With r2SCAN+rVV10, we obtain for a surface W atom (bonded to H and 10 W, and to C and Al of the adsorbate; 0.2 Å above the adsorbate-free surface's top heavy atom) beside the adsorbed product of the step AlMe3 → AlMe2* + Me* on clean (110) surface of tungsten (coverage 0.88 per nm²) (remark: the product may have lower forms) a bond length W-H of 2.19 Å, a shortest bond length W-W of 2.75 Å, a longest bond length W-W of 3.25 Å, a bond length W-C (to the adsorbate) of 2.37 Å and a bond length W-Al (to the adsorbate) of 2.77 Å.